We ran r2SCAN on CrB4 (space group Immm) and found that its density of states within about 0.4 eV of the Fermi level is 0.125 states/eV per atom.